RPBE//rev-vdW-DF2 predicts that the reaction AlH3(N(CH3)3)* → AlH2(N(CH3)3)* + H* on Al/Ni-terminated NiAl(110) precovered with 2.4 acac per nm² (1.64 nm² cell, acac: acetylacetonate) (remark: the clean surface's cell may differ in width) has a transition-state destabilization relative to the clean surface, both energies referenced to the gas (positive = less stable) of 1.30 eV.

RPBE ΔSCF on r2SCAN+rVV10 geometries gives a C atom (in C2H5Ga; bonded to 2 H, C and Ga) of reacted GaEt3 (split into C2H5Ga (on Rh) and 2 × C2H5 (on Rh)) on bare (111)-oriented rhodium surface (adsorption density 1.01 nm⁻²) (remark: not checked against measurements; other products may be lower) a core-level C 1s binding-energy shift (relative to C bonded to 2 H, C and Ga in gaseous GaEt3, after adding the adsorbate-free surface's work function) of -0.51 eV.

HSE06 gives Ga on W's site in free-standing monolayer 2H-WSe2 (remark: a charge is only barely stable) a favored charge state with the Fermi energy at the gap centre of 0.00 e, a largest stable q (signed) of 1 e and a lowest accessible stable charge state q of -2 e.

PBEsol gives Y+Nb co-substituted HfO2 with the tetragonal P42/nmc structure (cation-site fractions: 3.12% Y, 3.12% Nb) (relaxed lattice parameters and positions (zero stress), one Hf30YNbO64 SQS, no configurational averaging) (remark: the same calculation in r2SCAN+rVV10 missed its lab check) an energy relative to the polar orthorhombic Pca2_1 phase of 63.8 meV per formula unit.